At the DFT (r2SCAN) level, cubic niobium monoxide (NbO) (space group Pm-3m, cubic) (face: (1 0 0), rich: O) shows a minimum surface energy among (100) terminations at the O-rich end of the chemical potential range of 0.67 J/m² and a work function of the most stable (100) termination in the O-rich limit of 3.05 eV.